Computed values

compound; space group; case; method; remark; ¹⁸⁹Os anisotropic hyperfine parameter b (A∥ = a + 2b) [MHz]
monoclinic ZrO2; P21/c; Os on Zr's site, charge +1, spin 3/2, about C1 symmetry, nucleus: Os with 6 O at 1.90 to 2.04 Å, part of the defect and with the most spin; PBEsol on HSE06 geometries; "transition-metal guests' couplings missed their lab check; the orbital term is left out, and may be large; the isotropic part lacks core polarization"; 5.95